ScIn3S6 (R3)
functional: r²SCAN with the gap of HSE06, with independent particles
highest principal refractive index n_max (1310 nm): 2.77

orthorhombic ScSbS3 (Pnma, #62)
functional: r²SCAN with the gap of HSE06, with independent particles
highest principal refractive index n_max (1310 nm): 2.87

InGa2Al10Sb11As2 (C2)
functional: r²SCAN with the gap of HSE06, with independent particles
highest principal refractive index n_max (1310 nm): 3.34

orthorhombic YSbSe3 (Pnma, #62)
functional: r²SCAN with the gap of HSE06, with independent particles
highest principal refractive index n_max (1310 nm): 3.50